PW91 gives Al-site Sn (SnAl) (site 2 of 2) in Ga₂AlN₃ in P3m1, #156 (25% Sn doping) (remark: doubtful) a net spin magnetic moment per cell of 0.364 μB and a maximum atom-resolved spin moment of 0.168 μB.